DFT results

trigonal GaAlN2 [P3m1], boron at the gallium position, 1 in 9 by PET-OMAD-S (machine-learned potential) → substitution energy 0.0 eV